A Ga atom (bonded to 5 O; 3.80 Å from the defect) at interstitial H (charge -1; as H on metal; nearest metals Zn at 1.6 Å, Ga at 1.7 Å, Zn at 3.0 Å, Zn at 3.2 Å and Ga at 3.3 Å) in amorphous InGaZnO4 was studied in LAK on r2SCAN geometries (remark: such values missed their lab check; a learned potential made the glass; usually not the lowest form at this charge), where its quadrupole interaction constant C_Q of the ⁷¹Ga nucleus equals 8.0 MHz.